DFT results

| Crystal | Space group | System | Theory | Remark | Calculated band-gap energy [eV] | observed |
|---|---|---|---|---|---|---|
| HfZrTiVTe8 | Cm | - | HSE06+D3(BJ) | - | 0.00 | - |
| WPt$_{5}$Zn$_{4}$ (110) surface | P4/mmm, No. 123 | 5.9 Å film | DFT-HSE06 | - | 0.00 | - |
| MgAg2GeTe4 | I-42m | (100) surface, 6.3 Å film | DFT-r2SCAN | - | 1.66 | - |
| Fe$_{3}$Al$_{2}$Si (10$\bar{1}$0) surface | P6$_{3}$/mmc, No. 194 | 8.3 Å film | HISS | - | 0.00 | - |
| LaYP$_{2}$ | R$\bar{3}$m, No. 166 | - | r2SCAN+SOC | - | 0.00 | - |
| MgCdZn3Te5 | Imm2 | (010) surface, 8.8 Å film | DFT-HSE06 | - | 2.63 | - |
| arsenic trioxide (As$_{2}$O$_{3}$) | P2$_{1}$, No. 4 | - | rVV10 | - | 3.21 | As2O3 (phase not stated): band gap = 4.0 eV |
| SrIr$_{2}$Ge$_{2}$ (100) surface | I4/mmm, No. 139 | 4.2 Å film | r2SCAN+SOC | - | 0.00 | - |
| Cd$_{3}$ZnS$_{4}$ | Cm, No. 8 | - | DFT-HSE06 | - | 2.32 | - |
| MnPtSe$_{4}$ | C2/m, No. 12 | 2D sheet, 1 layer | DFT-HSE06 | not the ground state | 0.31 | - |
| Ta$_{4}$W$_{2}$Mo$_{3}$ (10$\bar{1}$0) surface | P$\bar{3}$m1, No. 164 | 3.9 Å film | DFT-HSE06 | - | 0.00 | - |
| TiSnPtS$_{6}$ | R3, No. 146 | 2D sheet, 3 layers | HSE06+D3 | doubtful: the cells may differ in a second way, such as a distortion that only some of them made, so their differences needn't come from the stated change | 1.71 | - |